Crystal, Symmetry, Case, Method, Remark, Result, experiment
SrCaZn₂Si₂, P-3m1, -, PET-OMat-S (machine-learned potential), -, formation energy per atom -0.44 eV per atom, -
Mn2CoO6, -, "neutral Co-on-Mn antisite in a sheet, 27-atom cell", r²SCAN+rVV10, not the ground state, total spin moment per cell 19 μ_B; largest on-site spin moment 2.683 μ_B, -
MnP-type palladium monosilicide, -, "Cd dopant on a Pd site, 1-in-16 replacement", MACE-MPA-0 (machine-learned potential), -, energy of substitution 2.31 eV, -
FeNi4Al, C2/m, "(100) surface, 3.8 Å film", PBEsol+SOC, -, γ_surf 2.63 J m⁻², -
α2-trititanium aluminide(10-11), -, thickness t = 13.5 Å, HSE06, -, computed E_gap 0.00 eV, "bulk Ti3Al (P63/mmc): band gap = 0 eV (metallic, no gap)"
Ba₂HgS₃, Pnma, "P dopant on a S site (site 3 of 3), 8.33% P-doped", PBEsol, -, total spin moment per cell 1 μ_B; largest on-site spin moment 0.442 μ_B, -
Fe₆PdNi₅, Cmmm, -, EAM (force field), -, G_H 47.76 GPa; Young's modulus E in the Hill approximation 128.5 GPa; ν_VRH 0.345; v_L (polycrystal) 4.827 km s⁻¹; isotropic aggregate V_S 2.345 km s⁻¹; Θ_D (elastic) 345.4 K, -
Fr3KCl4, Cmmm, -, LAK, -, formation energy per atom -2.20 eV per atom, -